Calculated properties

Within DFT (PBE), ordered InAl₀.₅Ga₀.₅NAs (space group Pmm2, orthorhombic) ((2,2) superlattice) is found to have a density of 5.486 g/cm³, a mean distance to the nearest neighbour of 2.182 Å, a lattice constant a of 3.502 Å, a lattice constant b of 3.941 Å, a lattice constant c of 22.12 Å and a mean distance from Ga to its 2 nearest neighbours of 2.036 Å.
Within MACE-MPA-0 (machine-learned potential), Cd2SeSO8 (space group C2/m) (2 + 2 superlattice) is found to have a bulk modulus of 51 GPa.
Within LDA+SOC, a sheet of GaS (two layers, turned 180°, S over S) is found to have an ionization potential of 6.24 eV.
Within hybrid DFT (HSE06), a sheet of In2TeSe (two layers, parallel, Se over Te) is found to have a calculated band gap of 1.57 eV.
A 2D sheet of ZrS₂ (2L, θ = 180°, S atop S) was studied in HSEsol, where its electron affinity equals 5.28 eV.
V4Ga2PN (space group P-3m1) (1 + 1 superlattice) was studied in DFT (PBE), where its volume equals 13.3 Å³/atom.
Pd (space group Fm3̄m, cubic) was studied in DFT (PBE) (remark: doubtful), where its density of states within about 0.4 eV of the Fermi level equals 1.623 states/eV per atom.
BaSrCuO2Te (space group P4mm) (1 + 1 superlattice) was studied in DFT (PBE), where its density of states within about 0.4 eV of the Fermi level equals 0.293 states/eV per atom.
Within PET-OMat-S (machine-learned potential), a 2D sheet of TiSe₂ (remark: doubtful: it includes the strain energy of another functional's geometry) is found to have a formation energy of -1.11 eV/atom.
Ba₂Sb (space group I4/mmm, tetragonal) was studied in DFT (PBEsol), where its volume equals 41.0 Å³/atom.
Ti2AlN (space group P63/mmc) was studied in PET-MAD-S 1.6 (machine-learned potential), where its volume equals 13.2 Å³/atom.
ordered Mo₀.₅W₀.₅S₀.₅Se₁.₅ (space group P3m1, trigonal) ((2,2) superlattice) was studied in r2SCAN+rVV10, where its electron effective mass equals 0.54 m_e.